Simulation summary

CaIr₄Ge₆ [I4̄2m, tetragonal] by r2SCAN → DOS(EF) 0.15 per eV per atom
Sc6RhIr5 [Cmmm] by r2SCAN → plasma energy ħω_p 3.36 eV, RMS Fermi velocity 5.78 ×10⁵ m/s, resistivity–mean free path product (ρλ) 28.5 ×10⁻¹⁶ Ω m², plasma frequency along the direction where it is lowest 3.26 eV, largest principal value of ωp 3.49 eV, ρ0λ along the best axis 27.9 ×10⁻¹⁶ Ω m²
Sc2CPo [P63/mmc] by r2SCAN → formation energy per atom -0.83 eV atom⁻¹
barium tritelluride [Pmma, orthorhombic] by r2SCAN+rVV10 → width of the energy range where the principal components of Re ε differ in sign 0.97 eV, mean imaginary dielectric constant ε₂ due to interband transitions at wavelengths of 800 to 2500 nm 22
Zr₆PdIn [I4/mmm, tetragonal] by r2SCAN → average volume per atom 21.8 Å³ per atom
CaZrCu₂ [P4/mmm, tetragonal] by r2SCAN → average volume per atom 19.6 Å³ per atom
KSrBiHfO₆ [F4̄3m, cubic] by r2SCAN → average volume per atom 14.1 Å³ per atom
CsNi(CN)₂Cl [I4/mmm, tetragonal] by r2SCAN → electron effective mass in the ab plane 28 m_0, effective electron mass in the c direction 3.4 m_0
Ti₃NSe₃ [P2₁/m, monoclinic] by r2SCAN → 3d orbital population per Ti atom (occupied states) 2.6, occupied Ti 3d band center relative to the Fermi level -2.79 eV, 2p orbital population per N atom (occupied states) 4.2, occupied N 2p band center relative to the Fermi level -5.51 eV, 4p orbital population per Se atom (occupied states) 4.5, occupied Se 4p band center relative to the Fermi level -3.42 eV
BaAg₂Te₂Se₆ [P1̄, triclinic] by r2SCAN+rVV10 → 5p orbital population per Te atom (occupied states) 3.3, 4p orbital population per Se atom (occupied states) 4.7, occupied Se 4p band centre relative to the VBM -2.54 eV
Zr₃Rh₂Si₃ [Cmcm, orthorhombic] by r2SCAN → interband part of Im ε(ω) at a photon energy of 0.5 eV 45, interband part of Im ε(ω) at a photon energy of 0.75 eV 24, interband part of Im ε(ω) at a photon energy of 1 eV 21, interband part of Im ε(ω) at a photon energy of 1.25 eV 20, interband part of Im ε(ω) at a photon energy of 1.5 eV 23, interband part of Im ε(ω) at a photon energy of 2 eV 18
MgIn₂Al [P4mm, tetragonal] by r2SCAN → interband part of Im ε(ω) at a photon energy of 3 eV 3.9, interband part of Im ε(ω) at a photon energy of 5 eV 0.82